Calculated properties

crystal & case & method & remark & adsorption energy E$_{ads}$ of the reactant (negative = exothermic) [eV] \\
\hline
α-cristobalite SiO2(101) with 4.9 single silanols per nm² & reaction O-InEt2* + NH3 → O-InEt(NH2)* + C2H6 (co-reactant's ligand exchange; following O-H* + InEt3 → O-InEt2* + C2H6; the grafted In is bonded to one O and one OH of the surface), 1.63 nm² cell & HSE06-D3(BJ)//r2SCAN+rVV10 with a ωB97M-V cluster correction & not checked against measurements; includes a rearrangement of the surface & -0.80 \\